Simulation summary

* hydroxylated rutile SnO₂(110) with 4.7 terminal OH and 4.7 bridging OH per nm², reaction O-H* + Sn(dmamp)2 → O-Sn(dmamp)* + Hdmamp (first ligand exchange; dmamp = 1-dimethylamino-2-methyl-2-propoxo), 1.29 nm² cell: RPBE//r2SCAN+rVV10 (remark: not checked against measurements; sensitive to the slab's thickness) E_ads of the unreacted molecule (negative = bound) 0.25 eV, reaction energy after desorption of the gaseous product, relative to the separated reactants -0.06 eV, reaction energy from separated reactants to separated products, best site found -0.29 eV, reaction energy ΔE, separated reactants → adsorbed products (before desorption) 0.89 eV, product desorption energy -0.96 eV
* H-terminated diamond(111) with a single H on every uppermost C atom, etch step (*C)3CH + H2O(g) → (*C)2CH(OH) + *CH (H2O breaking the C-C back bond), 0.88 nm² cell: HSE06-D3(BJ)//r2SCAN+rVV10 with a ωB97M-V cluster correction (remark: not checked against measurements) adsorption energy ΔE_ads of the unreacted species (more negative = more strongly bound) -0.10 eV, E_rxn (product minus isolated reactants) 5.43 eV
* clean GaAs(110), strained by +3.0% in its plane, reaction AsH3(g) → AsH2* + H* (dissociative adsorption; AsH2 goes to the Ga atom and H to the As atom) at two bonded surface atoms (bare Ga and bare As), 1.44 nm² cell: RPBE//r2SCAN+rVV10 (remark: not checked against measurements) E_ads of the unreacted molecule (negative = bound) -0.07 eV, energy change on going from the separated reactants to the product -0.20 eV
* Ge(110), with one F on each top Ge atom, etch step (*Ge)GeF3 + Br(g) → *Ge• + GeBrF3(g) (Br• breaking the last Ge-Ge back bond; once the site has reacted with 2 F2), 1.36 nm² cell: RPBE//r2SCAN+rVV10 (remark: not checked against measurements; without the halogen atom's spin-orbit coupling) adsorption energy E_ads prior to reaction, with negative values for exothermic adsorption 0.09 eV
* α-cristobalite SiO₂(101) with a single-silanol density of 4.9 nm⁻², reaction O-SiH2(NEt2)* + NH3 → O-SiH(NH2)(NEt2)* + H2 (co-reactant's ligand exchange; following O-H* + SiH2(NEt2)2 → O-SiH2(NEt2)* + HNEt2; the grafted Si is bonded to one O of the surface), 1.63 nm² cell: HSE06-D3(BJ)//r2SCAN+rVV10 with a CCSD(T) cluster correction (remark: not checked against measurements) binding energy of the reactant to the surface (negative if bound) -0.69 eV, ΔE from infinitely separated reactants to infinitely separated products -0.68 eV, ΔE (separated reactants → adsorbed products, before desorption) -0.76 eV, gaseous product desorption energy 0.08 eV
* β-Si₃N₄(0001) (NH₂: 6.0/nm², NH: 6.0/nm²), reaction N-H* + SiH3Me → N-SiH2Me* + H2 (first ligand exchange), 1.50 nm² cell: HSE06-D3(BJ)//r2SCAN+rVV10 (remark: not checked against measurements) binding energy of the reactant to the surface (negative if bound) -0.35 eV, ΔE from infinitely separated reactants to infinitely separated products -0.71 eV, ΔE (separated reactants → adsorbed products, before desorption) -0.75 eV, gaseous product desorption energy 0.04 eV
* unpassivated Cu(111) surface, reaction Ni(CO)4 → Ni(CO)3* + CO* (dissociative adsorption), 0.88 nm² cell: r2SCAN+rVV10 (remark: not checked against measurements) E_ads of the unreacted molecule (negative = bound) -1.20 eV, energy change on going from the separated reactants to the product -1.36 eV, ΔE_rxn from the separated reactants to the product, at the most favourable site found -1.73 eV
* H/Si(100)-(2×1) with one H at each end of every dimer, reaction Si-H* + SiH2Me2 → Si-SiHMe2* + H2 (ligand exchange on a hydrogen-ended surface), 1.18 nm² cell: RPBE//r2SCAN+rVV10 (remark: not checked against measurements) binding energy of the reactant to the surface (negative if bound) 0.23 eV, ΔE from infinitely separated reactants to infinitely separated products 0.16 eV, ΔE (separated reactants → adsorbed products, before desorption) 0.16 eV, gaseous product desorption energy 0.01 eV